Relaxed structures from a DFT study of Hf on Zn's site in Zn4SeS3 (P-43m)

They can include metastable forms and reference structures, such as a clean host or a free molecule. Learned potentials proposed many of the starting structures, and made any amorphous part.

A periodic cell (HfS36Se12Zn47, charge +2), relaxed in r2SCAN:
96
Lattice="5.4591 10.9182 5.4591 5.4591 5.4591 -10.9182 -5.4591 10.9182 -5.4591" pbc="T T T"
Zn 1.336 14.894 -12.236
Se 0.011 10.909 -10.914
S 2.744 13.639 -10.909
Se 0.008 16.383 -10.902
S 2.736 19.099 -10.905
Zn 3.973 9.598 -9.587
Zn 1.404 12.309 -9.517
Zn -1.414 14.96 -9.532
Zn 4.061 14.983 -9.502
Zn 1.41 17.775 -9.492
Zn 4.071 20.441 -9.499
S 5.419 8.225 -8.154
S 2.725 10.923 -8.171
S 5.463 13.645 -8.191
S 0.011 13.66 -8.201
S 2.731 16.371 -8.185
S 5.459 19.095 -8.191
S 2.728 21.826 -8.189
S 5.462 24.543 -8.186
Zn 1.388 9.503 -6.875
Zn -1.315 12.255 -6.943
Zn 4.075 12.326 -6.856
Zn 1.415 14.976 -6.853
Zn 6.847 14.975 -6.861
Zn 4.057 17.773 -6.859
Zn 1.39 20.423 -6.873
Zn 6.845 20.428 -6.875
Zn 3.978 6.794 -6.778
Zn 6.927 9.585 -6.782
Zn 4.05 23.2 -6.849
Se 0.006 5.449 -5.454
S 2.718 8.198 -5.453
Se 0.018 10.925 -5.453
Se 5.455 10.922 -5.452
S 2.729 13.636 -5.467
S 8.192 13.648 -5.461
S -2.691 13.685 -5.503
Se 0.012 16.382 -5.468
Se 5.446 16.363 -5.47
S 2.721 19.099 -5.47
S 8.177 19.095 -5.456
S 2.728 24.558 -5.47
Zn 1.401 6.848 -4.061
Zn -1.316 9.434 -4.125
Zn 4.068 9.514 -4.052
Zn 1.43 12.316 -4.052
Zn 4.05 14.964 -4.072
Zn 1.415 17.774 -4.055
Zn 6.82 17.76 -4.069
Zn 4.061 20.412 -4.087
Hf -4.036 12.342 -4.038
Zn 6.866 12.315 -4.048
Zn 9.457 14.91 -3.988
Zn -1.318 15.047 -3.994
S 2.748 5.464 -2.739
S 0.012 8.178 -2.717
S 5.454 8.177 -2.735
S -2.691 10.876 -2.695
S 2.737 10.909 -2.734
S 0.018 13.642 -2.728
S 5.452 13.639 -2.742
S -2.721 16.386 -2.724
S 2.733 16.367 -2.735
S 8.173 16.377 -2.73
S 0.002 19.107 -2.729
S 5.453 19.1 -2.735
S 2.735 21.837 -2.749
Zn 1.334 4.139 -1.489
Zn 1.478 20.368 -1.466
Zn -1.413 6.854 -1.415
Zn 4.065 6.867 -1.39
Zn 1.42 9.522 -1.402
Zn 4.064 12.311 -1.409
Zn 1.425 14.98 -1.391
Zn 6.836 14.953 -1.404
Zn 4.074 17.743 -1.415
Zn -1.377 17.782 -1.38
Zn -1.308 12.375 -1.314
Se 0.008 5.473 0.005
S 2.73 8.185 0
Se 0.019 10.896 0.014
Se 5.452 10.903 -0.017
S 2.732 13.633 -0.005
Se 0.002 16.362 -0.002
S 2.736 19.083 0
Se -0.014 21.801 -0.019
Zn 1.411 6.875 1.408
Zn 4.062 9.514 1.385
Zn 1.411 12.318 1.408
Zn 6.853 12.3 1.358
Zn 4.046 14.969 1.381
Zn 1.4 17.745 1.397
S 2.737 10.905 2.733
S 5.465 13.637 2.714
S 2.733 16.365 2.729
Zn 4.003 12.371 4

A periodic cell (HfS36Se12Zn47), relaxed in r2SCAN:
96
Lattice="5.4591 10.9182 5.4591 5.4591 5.4591 -10.9182 -5.4591 10.9182 -5.4591" pbc="T T T"
Zn 2.072 19.91 -12.876
Zn 1.369 14.869 -12.256
Zn 4.041 17.882 -12.335
S 2.772 13.609 -10.917
Se 0.026 16.367 -10.926
S 2.776 19.084 -10.782
Zn 3.969 9.531 -9.592
Zn 1.431 12.286 -9.53
Zn -1.378 14.95 -9.543
Zn 4.082 14.988 -9.522
Zn 1.403 17.761 -9.469
Zn 4.09 20.447 -9.473
S 5.227 8.13 -8.212
S 2.746 10.913 -8.191
S 0.053 13.644 -8.224
S 5.451 13.645 -8.199
S 2.731 16.343 -8.178
S -0.009 19.082 -8.181
S 5.485 19.074 -8.194
S 2.729 21.838 -8.192
S 5.468 24.541 -8.203
Zn -1.278 12.205 -7.002
Zn 1.439 9.485 -6.886
Zn 6.869 14.947 -6.878
Zn 4.069 17.752 -6.877
Zn 1.41 20.409 -6.886
Zn 6.853 20.417 -6.888
Zn 4.051 23.212 -6.873
Zn 3.954 6.763 -6.807
Zn 4.167 12.23 -6.81
Zn 1.42 14.963 -6.817
S -2.646 13.647 -5.686
Se 5.614 10.757 -5.607
Se 0.045 10.894 -5.472
S 2.776 13.602 -5.488
Se 5.465 16.348 -5.479
S 2.723 19.066 -5.479
S 8.166 19.069 -5.504
Se 5.473 21.822 -5.474
S 2.739 24.553 -5.47
S 2.734 8.179 -5.445
Se -5.396 10.963 -5.404
S 8.201 13.666 -5.437
Se -0.041 16.286 -5.41
Zn -1.29 9.379 -4.154
Zn 1.424 6.828 -4.078
Zn 4.163 9.557 -4.135
Zn 6.814 12.233 -4.148
Zn 1.476 12.295 -4.071
Zn 4.073 14.941 -4.079
Zn 9.523 14.976 -4.055
Zn 1.384 17.73 -4.074
Zn 6.854 17.739 -4.078
Zn 4.078 20.383 -4.106
Hf -3.788 12.549 -3.853
Zn -1.505 14.892 -3.896
S 2.769 5.452 -2.755
S 2.775 10.879 -2.762
S 5.462 13.595 -2.767
S 2.752 21.8 -2.781
S 0.042 8.143 -2.726
S -2.641 10.739 -2.71
S 0.105 13.62 -2.736
S 8.151 16.324 -2.735
S 2.751 16.356 -2.75
S 0.055 19.135 -2.73
S 5.479 19.09 -2.746
Zn 1.349 4.104 -1.521
Zn -1.373 6.819 -1.408
Zn 4.095 6.829 -1.364
Zn 1.431 9.532 -1.416
Zn 4.07 12.29 -1.427
Zn 6.825 14.914 -1.422
Zn 1.448 14.971 -1.39
Zn 4.081 17.744 -1.44
Zn -1.344 17.857 -1.363
Zn 1.428 20.457 -1.4
Se 0.031 5.431 0.008
S 2.742 8.191 -0.025
Se -0.011 10.914 -0.049
Se 5.47 10.894 -0.022
S 2.749 13.614 -0.004
Se 0.015 16.365 -0.008
Se 5.467 16.351 -0.013
S 2.74 19.071 -0.033
Zn 1.406 6.903 1.392
Zn 4.079 9.493 1.384
Zn 1.4 12.276 1.377
Zn 6.868 12.289 1.362
Zn 4.055 14.955 1.379
Zn 1.412 17.743 1.387
S 2.793 5.649 2.738
S 2.745 10.888 2.715
S 5.455 13.609 2.699
S 2.748 16.36 2.723
Zn 4.063 12.282 4.046

A periodic cell (HfS36Se12Zn47, charge -1, atomic moments summing to 0.6 μB), relaxed in r2SCAN:
96
Lattice="5.4591 10.9182 5.4591 5.4591 5.4591 -10.9182 -5.4591 10.9182 -5.4591" pbc="T T T"
Se 0.022 16.398 -16.343
Hf 1.541 17.914 -14.682
Zn 1.914 19.9 -12.781
Zn 3.644 18.111 -12.622
Zn 1.383 14.874 -12.266
Se 0.011 10.926 -10.916
S 2.757 13.61 -10.895
Se 0.027 16.383 -10.932
Se 5.454 21.818 -10.905
S 2.744 19.149 -10.645
Zn 3.939 9.56 -9.597
Zn 4.123 15.032 -9.582
Zn 1.415 12.316 -9.501
Zn -1.369 14.991 -9.521
Zn 1.397 17.772 -9.447
Zn 4.082 20.472 -9.395
S 5.16 8.199 -8.173
S 2.712 10.927 -8.178
S 5.443 13.649 -8.216
S 0.027 13.66 -8.198
S 2.745 16.339 -8.187
S 5.491 19.079 -8.171
S 5.441 24.54 -8.188
S 2.708 21.883 -8.148
Zn 1.4 9.503 -6.871
Zn -1.367 12.296 -6.923
Zn 6.849 14.953 -6.884
Zn 4.054 17.76 -6.881
Zn 1.387 20.431 -6.878
Zn 6.844 20.427 -6.875
Zn 3.934 6.778 -6.806
Zn 4.141 12.254 -6.823
Zn 1.441 14.964 -6.84
Zn 4.041 23.247 -6.829
Se 5.587 10.775 -5.615
Se 0.002 10.903 -5.477
S 2.753 13.603 -5.48
S 8.174 13.641 -5.464
S -2.642 13.689 -5.535
Se 0.03 16.4 -5.494
Se 5.445 16.35 -5.472
S 2.733 19.105 -5.478
S 8.151 19.073 -5.499
S 2.724 2.743 -5.435
S 2.696 8.178 -5.438
Zn -1.312 9.351 -4.162
Zn 1.403 6.818 -4.064
Zn 4.133 9.561 -4.137
Zn 6.798 12.23 -4.146
Zn 1.428 12.298 -4.061
Zn 4.046 14.945 -4.076
Zn -1.357 15.009 -4.052
Zn 9.508 14.956 -4.078
Zn 6.846 17.74 -4.074
Zn 1.406 17.781 -4.067
Zn 4.062 20.424 -4.087
S 2.748 10.885 -2.756
S 5.441 13.595 -2.765
S 0.073 13.667 -2.775
S 2.728 16.359 -2.753
S -2.666 16.464 -2.764
S 2.747 5.452 -2.73
S 0.037 8.133 -2.721
S 5.424 8.192 -2.72
S -2.643 10.609 -2.747
S 8.143 16.317 -2.736
S 0.012 19.121 -2.737
S 5.465 19.094 -2.749
S 2.732 21.817 -2.745
Zn 1.397 4.058 -1.434
Zn -1.389 6.834 -1.404
Zn 4.044 6.886 -1.385
Zn 1.35 9.583 -1.378
Zn 4.037 12.299 -1.417
Zn 6.815 14.907 -1.426
Zn 1.405 14.962 -1.395
Zn 4.07 17.732 -1.449
Zn -1.38 17.795 -1.383
Zn 1.391 20.438 -1.405
Se -0.13 11.035 -0.148
S 2.721 19.043 -0.062
Se 0.012 5.438 0.007
S 2.697 8.214 -0.018
Se 5.453 10.916 -0.002
S 2.726 13.632 0.001
Se 5.455 16.346 -0.016
Zn 1.331 12.261 1.325
Zn 1.409 6.872 1.409
Zn 4.042 9.508 1.387
Zn 6.856 12.307 1.401
Zn 4.046 14.956 1.391
Zn 1.394 17.753 1.392
S 2.7 10.907 2.701
S 5.451 13.631 2.734
S 2.731 16.366 2.726
Zn 4.047 12.278 4.044

A periodic cell (HfS36Se12Zn47, charge +1, atomic moments summing to 0.7 μB), relaxed in r2SCAN with forces of up to 0.12 eV/Å left:
96
Lattice="5.4591 10.9182 5.4591 5.4591 5.4591 -10.9182 -5.4591 10.9182 -5.4591" pbc="T T T"
Hf 1.45 17.803 -14.925
Zn 1.37 14.895 -12.257
Se 0.007 10.913 -10.912
S 2.749 13.624 -10.897
Se 0.005 16.378 -10.92
S 2.733 19.114 -10.91
Se 5.429 27.227 -10.932
Zn 3.991 9.572 -9.548
Zn 1.399 12.314 -9.509
Zn -1.41 14.971 -9.536
Zn 4.063 14.987 -9.511
Zn 1.405 17.777 -9.508
Zn 4.068 20.449 -9.508
S 2.715 10.937 -8.169
S 0.004 13.662 -8.201
S 5.462 13.651 -8.192
S 2.735 16.383 -8.188
S 5.459 19.104 -8.191
S 2.724 21.833 -8.187
S 5.451 24.541 -8.178
S 5.395 8.275 -8.136
Zn 1.384 9.513 -6.872
Zn -1.359 12.291 -6.914
Zn 4.059 12.343 -6.856
Zn 1.403 14.987 -6.864
Zn 6.847 14.976 -6.856
Zn 4.063 17.781 -6.855
Zn 1.39 20.431 -6.867
Zn 6.846 20.434 -6.87
Zn 4.003 6.829 -6.82
Zn 6.888 9.584 -6.799
Zn 4.048 23.208 -6.845
Se 0.005 5.453 -5.451
S 2.714 8.198 -5.459
Se 0.003 10.919 -5.457
S 8.179 13.642 -5.456
S -2.662 13.734 -5.507
S 2.718 13.653 -5.461
Se 0.025 16.412 -5.474
Se 5.455 16.377 -5.458
S 2.731 19.113 -5.465
S 8.181 19.101 -5.464
Se 5.445 10.945 -5.442
Zn 1.411 6.85 -4.059
Zn -1.329 9.43 -4.094
Zn 4.052 9.523 -4.063
Zn 1.411 12.318 -4.053
Zn 4.052 14.973 -4.069
Zn 1.421 17.786 -4.056
Zn 6.849 17.773 -4.059
Zn 4.059 20.429 -4.075
Zn 6.86 12.322 -4.041
Zn 9.474 14.93 -4.021
Zn -1.328 15.049 -4.032
S -2.727 5.451 -2.726
S 2.75 5.471 -2.74
S 0.028 8.162 -2.709
S 5.457 8.194 -2.743
S -2.656 10.812 -2.673
S 2.733 10.922 -2.728
S 0.015 13.659 -2.725
S 5.452 13.651 -2.73
S -2.712 16.397 -2.715
S 2.734 16.375 -2.735
S 8.175 16.374 -2.727
S 0.003 19.105 -2.734
S 5.452 19.102 -2.734
S 2.729 21.835 -2.736
Zn 1.373 4.107 -1.461
Zn -1.397 6.838 -1.399
Zn 4.064 6.883 -1.402
Zn 1.413 9.528 -1.397
Zn 4.064 12.32 -1.397
Zn 1.417 14.993 -1.388
Zn 6.841 14.967 -1.399
Zn -1.375 17.787 -1.374
Zn 4.073 17.75 -1.411
Zn 1.434 20.395 -1.436
Zn -1.345 12.361 -1.349
Se 0.007 5.462 0.005
S 2.73 8.191 0.003
Se 0.016 10.918 0.013
Se 5.462 10.918 -0.004
S 2.73 13.644 0.002
S 8.184 13.642 -0.006
Se 0.012 16.377 0.012
S 2.739 19.083 -0.009
Zn 1.409 6.864 1.408
Zn 4.063 9.518 1.389
Zn 1.413 12.322 1.413
Zn 6.86 12.313 1.392
Zn 4.049 14.974 1.388
Zn 1.411 17.77 1.411
S 2.735 10.909 2.736
S 5.456 13.641 2.726
Zn 4.034 12.334 4.034

A periodic cell (HfS18Se6Zn23, charge -1, atomic moments summing to 0.6 μB), relaxed in r2SCAN with forces of up to 0.16 eV/Å left:
48
Lattice="-5.4591 -5.4591 5.4591 -5.4591 5.4591 5.4591 -5.4591 0 -10.9182" pbc="T T T"
Zn -6.932 1.269 -6.795
S -8.078 -2.761 -5.706
S -8.229 2.709 -5.519
Se -10.903 -5.418 -5.425
Se -5.551 -0.094 -5.377
Zn -9.518 1.43 -4.07
Zn -4.109 1.307 -4.028
Hf -9.294 -3.861 -3.812
Zn -7.149 -1.64 -3.813
S -10.932 2.726 -2.763
S -11.183 -2.736 -2.726
S -2.737 -0.038 -2.686
S -8.169 0.183 -2.703
S -5.439 2.709 -2.727
Zn -9.017 -1.894 -1.851
Zn -7.208 -3.795 -1.623
Zn -12.212 1.234 -1.505
Zn -4.068 -1.429 -1.381
Zn -6.85 1.486 -1.359
Zn -9.602 3.994 -1.307
Se -10.807 -0.142 -0.144
Se -5.498 -0.025 0.01
S -8.206 2.725 0.06
S -8.211 -2.733 0.237
Zn -12.198 -1.5 1.252
Zn -9.576 1.308 1.34
Zn -1.406 -1.396 1.395
Zn -4.108 1.402 1.381
Zn -6.856 4.103 1.381
Zn -6.878 -1.381 1.495
S -5.479 -2.758 2.749
S -13.57 -0.291 2.73
S -2.785 -0.021 2.69
S -10.833 2.691 2.725
S -5.485 2.738 2.726
S -8.207 0.023 2.772
Zn -4.095 -1.411 4.007
Zn -4.089 4.073 4.041
Zn -6.898 -4.071 4.066
Zn -9.61 -1.338 4.062
Zn -6.872 1.409 4.069
S -8.276 -2.733 5.406
Se -11.056 0.08 5.369
Se -5.458 -0.024 5.458
S -8.189 2.723 5.485
Zn -6.986 -1.385 6.771
Zn -9.613 1.38 6.789
S -8.264 -0.008 8.12

A periodic cell (HfS18Se6Zn23, charge +2), relaxed in HSE06 with forces of up to 0.18 eV/Å left:
48
Lattice="-5.4591 -5.4591 5.4591 -5.4591 5.4591 5.4591 -5.4591 0 -10.9182" pbc="T T T"
Zn -6.931 1.347 -6.788
S -8.135 -2.674 -5.49
Se -10.908 0.013 -5.451
Se -5.436 0.025 -5.464
S -8.191 2.744 -5.442
Zn -9.511 1.396 -4.053
Hf -9.49 -4.035 -4.033
Zn -6.77 -1.315 -3.976
S -10.946 -2.683 -2.685
S -8.182 0.022 -2.718
S -2.717 0.002 -2.712
S -10.897 2.745 -2.73
S -5.438 2.722 -2.709
Zn -12.244 1.345 -1.469
Zn -4.053 -1.375 -1.379
Zn -6.834 1.407 -1.375
Zn -6.765 -3.988 -1.306
Zn -9.441 -1.325 -1.316
Zn -9.546 3.988 -1.311
S -8.182 -2.729 0.023
Se -10.91 0.028 0.022
Se -5.452 0.004 0.011
S -8.163 2.723 0.021
Zn -9.498 -4.057 1.43
Zn -12.224 -1.47 1.364
Zn -6.855 -1.369 1.408
Zn -9.48 1.407 1.429
Zn -4.089 1.418 1.394
Zn -6.853 4.078 1.413
Zn -1.459 -1.453 1.457
S -5.456 -2.726 2.72
S -8.171 0.007 2.748
S -2.73 0.019 2.718
S -10.897 2.734 2.739
S -5.464 2.742 2.739
S -13.597 -0.032 2.776
Zn -6.919 -3.982 4.004
Zn -4.128 -1.331 3.989
Zn -4.009 4.006 4.002
Zn -9.509 -1.378 4.054
Zn -6.856 1.412 4.065
Se -5.489 5.435 5.433
S -8.2 -2.726 5.466
Se -10.9 -0.013 5.475
S -8.181 2.742 5.458
Zn -6.928 -1.329 6.789
Zn -9.523 1.418 6.838
S -8.2 0.015 8.19

A periodic cell (HfS18Se6Zn23, charge +1, net moment 1 μB), relaxed in HSE06 with forces of up to 0.24 eV/Å left:
48
Lattice="-5.4591 -5.4591 5.4591 -5.4591 5.4591 5.4591 -5.4591 0 -10.9182" pbc="T T T"
Zn -6.895 1.385 -6.821
S -8.119 -2.614 -5.508
Se -10.913 0.016 -5.453
Se -5.417 0.038 -5.476
S -8.19 2.735 -5.451
Zn -9.514 1.399 -4.053
Hf -9.463 -4.032 -4.002
Zn -6.786 -1.315 -4.03
S -5.452 -2.71 -2.722
S -10.977 -2.611 -2.666
S -8.176 0.023 -2.72
S -2.712 -0.001 -2.715
S -10.91 2.735 -2.729
S -5.42 2.705 -2.711
Zn -4.052 -1.383 -1.384
Zn -12.282 1.386 -1.432
Zn -6.837 1.404 -1.378
Zn -6.798 -4.017 -1.344
Zn -9.484 -1.321 -1.335
Zn -9.531 3.986 -1.327
S -8.178 -2.715 0.003
Se -10.927 0.033 0.033
Se -5.45 0.002 0.01
S -8.167 2.71 0.035
Zn -9.478 -4.056 1.412
Zn -12.236 -1.477 1.38
Zn -6.853 -1.377 1.408
Zn -9.505 1.407 1.434
Zn -4.066 1.413 1.387
Zn -6.849 4.068 1.412
S -5.46 -2.72 2.733
S -8.182 0.005 2.741
S -2.717 0.027 2.713
S -5.459 2.723 2.727
S -13.555 -0.113 2.808
Zn -6.882 -4.019 4.041
Zn -4.09 -1.335 4.005
Zn -4.044 4.027 4.023
Zn -9.509 -1.386 4.061
Zn -6.857 1.406 4.063
Se -5.499 5.395 5.433
S -8.186 -2.719 5.464
Se -10.908 -0.008 5.47
S -8.199 2.72 5.457
Zn -6.919 -1.326 6.83
Zn -9.537 1.413 6.855
Zn -6.905 4.019 6.88
S -8.212 0.032 8.206

A periodic cell (HfS18Se6Zn23), relaxed in HSE06:
48
Lattice="-5.4591 -5.4591 5.4591 -5.4591 5.4591 5.4591 -5.4591 0 -10.9182" pbc="T T T"
Zn -6.879 -1.357 -9.488
Zn -6.954 1.321 -6.774
S -8.086 -2.718 -5.656
S -8.21 2.772 -5.467
Se -10.903 -5.359 -5.378
Se -10.917 0.016 -5.415
Se -5.535 -0.047 -5.381
Zn -4.094 1.369 -4.026
Zn -9.514 1.469 -4.047
Zn -6.985 -1.471 -3.86
Hf -9.226 -3.83 -3.835
S -11.153 -2.768 -2.731
S -2.735 0.013 -2.686
S -8.144 0.215 -2.695
S -10.929 2.77 -2.734
Zn -8.914 -1.878 -1.917
Zn -12.156 1.247 -1.464
Zn -6.914 -3.922 -1.399
Zn -4.048 -1.382 -1.362
Zn -14.996 -1.338 -1.373
Zn -6.825 1.516 -1.339
Zn -9.594 4.001 -1.28
Se -10.736 -0.127 -0.144
Se -5.473 0.019 0.021
S -8.184 2.762 0.077
S -8.183 -2.723 0.157
Zn -12.154 -1.432 1.257
Zn -9.552 1.337 1.356
Zn -4.103 1.443 1.413
Zn -6.855 4.117 1.432
Zn -6.868 -1.349 1.46
S -10.885 -2.695 2.74
S -2.789 0.012 2.727
S -10.837 2.722 2.747
S -5.484 -2.729 2.75
S -13.563 -0.174 2.78
S -8.179 0.053 2.77
S -5.466 2.78 2.77
Zn -4.141 -1.35 4.013
Zn -6.896 -4.029 4.082
Zn -9.539 -1.33 4.055
Zn -6.856 1.437 4.094
S -8.252 -2.708 5.441
Se -10.959 0.048 5.444
S -8.176 2.759 5.5
Zn -6.967 -1.363 6.815
Zn -9.554 1.429 6.846
S -8.228 0.029 8.178

A periodic cell (HfS18Se6Zn23, charge -1, net moment 1 μB), relaxed in HSE06:
48
Lattice="-5.4591 -5.4591 5.4591 -5.4591 5.4591 5.4591 -5.4591 0 -10.9182" pbc="T T T"
Zn -6.929 1.342 -6.851
Zn -9.5 -1.424 -6.829
S -8.06 -2.699 -5.494
Se -5.355 0.055 -5.53
S -8.228 2.695 -5.502
Se -10.909 -5.436 -5.406
Zn -6.751 -1.344 -4.078
Zn -9.515 1.398 -4.039
Zn -12.32 4.046 -4.047
Hf -9.351 -3.958 -3.736
S -11.2 -2.659 -2.758
S -8.106 0.066 -2.78
S -2.7 -0.043 -2.686
S -10.94 2.698 -2.724
S -5.427 2.693 -2.723
Zn -9.007 -1.927 -1.817
Zn -7.251 -3.716 -1.706
Zn -4.047 -1.428 -1.377
Zn -12.253 1.281 -1.388
Zn -6.842 1.414 -1.385
Zn -9.505 3.938 -1.37
Se -10.747 -0.152 -0.183
Se -5.458 -0.018 0.023
S -8.169 2.684 0.045
S -8.112 -2.661 0.294
Zn -12.138 -1.52 1.206
Zn -9.564 1.301 1.343
Zn -6.827 4.115 1.342
Zn -4.08 1.406 1.397
Zn -9.448 -4.072 1.462
Zn -6.81 -1.327 1.571
S -13.51 -0.336 2.69
S -2.765 -0.031 2.719
S -10.825 2.747 2.678
S -5.47 2.754 2.716
S -5.435 -2.747 2.81
S -8.204 0.055 2.803
Zn -6.884 -4.062 4.088
Zn -9.624 -1.32 4.073
Zn -6.86 1.447 4.079
Se -11.082 0.135 5.327
S -8.278 -2.715 5.412
Se -5.46 0.004 5.46
S -8.199 2.719 5.505
Zn -7.017 -1.322 6.768
Zn -9.637 1.376 6.805
S -8.269 0.041 8.172
Zn -9.543 -1.383 9.515

A periodic cell (HfS18Se6Zn23, charge -2), relaxed in HSE06:
48
Lattice="-5.4591 -5.4591 5.4591 -5.4591 5.4591 5.4591 -5.4591 0 -10.9182" pbc="T T T"
Se -5.445 0 -10.872
Zn -6.845 1.376 -6.898
S -8.238 2.661 -5.562
S -8.038 -2.436 -5.507
Se -5.321 0.099 -5.512
Se -10.938 0.057 -5.43
Zn -6.688 -1.231 -4.025
Zn -9.525 1.467 -3.99
Zn -12.263 4.004 -3.977
Hf -9.021 -4.136 -3.927
S -11.035 -2.828 -2.951
S -8.096 0.096 -2.759
S -2.684 -0.012 -2.686
S -11.012 2.609 -2.666
Zn -9.039 -1.924 -1.889
Zn -7.193 -3.659 -1.704
Zn -4.015 -1.427 -1.391
Zn -6.796 1.481 -1.417
Zn -9.649 3.818 -1.313
Zn -12.827 0.8 -0.715
Se -10.59 -0.231 -0.288
Se -5.449 -0.018 -0.008
S -8.158 2.677 0.059
S -8.088 -2.698 0.258
Zn -12.53 -1.061 0.945
Zn -9.528 1.225 1.295
Zn -6.838 4.145 1.315
Zn -4.07 1.412 1.365
Zn -9.481 -3.994 1.519
Zn -6.796 -1.345 1.533
S -10.77 2.738 2.633
S -10.951 -2.673 2.671
S -2.737 0.01 2.682
S -5.518 2.723 2.673
S -5.407 -2.731 2.818
S -8.19 0.011 2.802
S -13.513 -0.378 2.956
Zn -9.652 -1.364 4.045
Zn -4.13 4.024 4.019
Zn -6.868 -4.041 4.111
Zn -4.077 -1.294 4.068
Zn -6.886 1.438 4.075
Se -11.021 0.147 5.344
S -8.259 -2.696 5.417
S -8.181 2.74 5.512
Zn -6.947 -1.354 6.809
Zn -9.582 1.37 6.834
S -8.269 -0.026 8.166

A periodic cell (HfS18Se6Zn23, charge -4), relaxed in HSE06:
48
Lattice="-5.4591 -5.4591 5.4591 -5.4591 5.4591 5.4591 -5.4591 0 -10.9182" pbc="T T T"
Zn -6.743 -1.325 -9.456
Zn -6.905 1.215 -6.776
S -8.098 -2.794 -5.818
S -8.23 2.679 -5.541
Se -10.861 -0.029 -5.407
Se -10.783 -5.327 -5.337
Se -5.555 -0.127 -5.307
Zn -9.438 1.444 -3.984
Hf -9.135 -3.665 -3.665
Zn -7.267 -1.753 -3.613
S -11.42 -2.879 -2.851
S -2.636 0.066 -2.667
S -10.948 2.669 -2.718
S -8.048 0.355 -2.588
Zn -7.279 -3.641 -1.777
Zn -9.208 -1.785 -1.795
Zn -12.271 1.19 -1.492
Zn -14.997 -1.339 -1.355
Zn -3.881 -1.34 -1.313
Zn -6.751 1.652 -1.319
Zn -9.612 3.995 -1.292
Se -10.78 -0.136 -0.13
Se -5.424 0.047 0.031
S -8.158 2.784 0.125
S -8.117 -2.635 0.317
Zn -12.252 -1.469 1.252
Zn -9.505 -4.096 1.364
Zn -9.562 1.375 1.385
Zn -4.032 1.45 1.405
Zn -6.806 4.176 1.396
Zn -6.825 -1.303 1.54
S -10.823 -2.666 2.689
S -5.451 -2.738 2.731
S -13.704 -0.445 2.662
S -2.799 -0.045 2.695
S -5.447 2.777 2.749
S -8.135 0.111 2.818
S -10.577 2.803 2.839
Zn -4.07 -1.448 4.022
Zn -9.594 -1.248 4.026
Zn -6.784 -4.041 4.127
Zn -6.794 1.447 4.15
S -8.298 -2.708 5.323
Se -11.066 0.145 5.322
S -8.083 2.769 5.58
Zn -7.007 -1.415 6.74
Zn -9.603 1.4 6.77
S -8.291 -0.034 8.075

A periodic cell (HfS18Se6Zn23, charge -3, net moment 1 μB), relaxed in HSE06:
48
Lattice="-5.4591 -5.4591 5.4591 -5.4591 5.4591 5.4591 -5.4591 0 -10.9182" pbc="T T T"
Zn -6.853 1.39 -6.875
S -8.106 -2.429 -5.525
Se -5.365 0.079 -5.477
S -8.249 2.671 -5.54
Se -10.945 0.062 -5.427
Se -10.901 5.433 -5.431
Zn -6.745 -1.304 -4.021
Zn -9.536 1.481 -3.977
Zn -12.251 4.008 -3.981
Hf -9.045 -4.142 -3.888
S -11.066 -2.784 -2.89
S -8.099 0.109 -2.765
S -2.653 -0.005 -2.701
S -11.057 2.581 -2.646
Zn -7.227 -3.557 -1.912
Zn -9.11 -1.875 -1.798
Zn -3.976 -1.405 -1.395
Zn -6.796 1.496 -1.44
Zn -9.686 3.812 -1.307
Zn -12.831 0.839 -0.664
Se -10.565 -0.279 -0.256
Se -5.447 -0.02 -0.022
S -8.157 2.663 0.059
S -8.011 -2.777 0.245
Zn -12.62 -0.958 0.968
Zn -9.508 1.2 1.295
Zn -4.058 1.409 1.342
Zn -6.822 4.138 1.29
Zn -9.469 -4.002 1.493
Zn -6.794 -1.37 1.512
S -10.687 2.766 2.62
S -10.918 -2.68 2.672
S -2.73 0.027 2.67
S -5.506 2.709 2.658
S -5.388 -2.73 2.802
S -8.162 -0.007 2.802
S -13.563 -0.41 3.026
Zn -4.077 -1.274 4.049
Zn -4.125 4.018 4.01
Zn -6.83 -4.05 4.1
Zn -9.627 -1.381 4.054
Zn -6.879 1.44 4.072
Se -10.992 0.126 5.335
S -8.225 -2.707 5.409
S -8.175 2.738 5.512
Zn -6.945 -1.351 6.83
Zn -9.573 1.345 6.828
S -8.26 -0.018 8.181

A periodic cell (HfS18Se6Zn23, net moment 2 μB), relaxed in HSE06:
48
Lattice="-5.4591 -5.4591 5.4591 -5.4591 5.4591 5.4591 -5.4591 0 -10.9182" pbc="T T T"
Zn -6.901 1.404 -6.837
S -8.11 -2.63 -5.551
Se -5.431 0.023 -5.49
S -8.206 2.731 -5.443
Zn -6.819 -1.352 -4.072
Zn -9.521 1.387 -4.061
Hf -9.483 -4.021 -4.02
S -5.47 -2.721 -2.726
S -8.187 -0.001 -2.73
S -2.734 -0.016 -2.747
S -10.902 2.733 -2.75
S -5.43 2.696 -2.725
S -11.008 -2.627 -2.646
Zn -6.822 -4.064 -1.364
Zn -9.525 -1.35 -1.357
Zn -4.06 -1.402 -1.403
Zn -12.289 1.406 -1.436
Zn -6.854 1.39 -1.399
Zn -9.508 4.006 -1.366
S -8.182 -2.72 -0.01
Se -10.937 0.026 0.032
Se -5.455 -0.009 -0.006
S -8.181 2.692 0.025
Zn -9.494 -4.064 1.383
Zn -12.281 -1.451 1.407
Zn -6.863 -1.392 1.395
Zn -9.527 1.398 1.432
Zn -4.056 1.403 1.368
Zn -6.855 4.044 1.401
S -5.473 -2.721 2.725
S -8.19 -0.007 2.736
S -2.719 0.021 2.693
S -5.458 2.701 2.713
S -13.557 -0.095 2.818
Zn -6.878 -4.064 4.033
Zn -4.063 -1.357 4.004
Zn -4.068 4.03 4.036
Zn -9.518 -1.404 4.058
Zn -6.858 1.391 4.062
S -8.182 -2.726 5.447
Se -5.507 5.407 5.403
Se -10.901 -0.018 5.482
Se -5.459 -0.006 5.456
S -8.207 2.709 5.451
Zn -6.879 4.032 6.844
Zn -6.906 -1.357 6.855
Zn -9.534 1.407 6.871
S -8.212 0.021 8.203
